Calculated properties

r²SCAN shifted to the HSE06 gap run on LaKO2 (space group No. 194) finished: RI (long-wavelength limit) = 1.84, electronic dielectric constant = 3.37, refractive index at a wavelength of 589 nm = 1.87, long-wavelength refractive-index anisotropy = 0.095, double refraction for 589 nm light = 0.104, V-number = 36
r2SCAN meta-GGA run on Ra2Mn3Bi2O2 (space group I4/mmm) finished: density of states at the Fermi level with spin-orbit coupling = 0.02 per eV per atom
r2SCAN meta-GGA run on Pd2ThY (space group No. 38) finished: lightness (L*) = 75, CIELAB a* (+ red, − green) = -1, CIELAB b* (+ yellow, − blue) = 5, CIELAB chroma C* = 5
HSE06 hybrid DFT run on CaGeP2O8 (space group No. 12) finished: calculated min. direct gap = 6.36 eV, calculated electronic band gap Eg with SOC included = 6.27 eV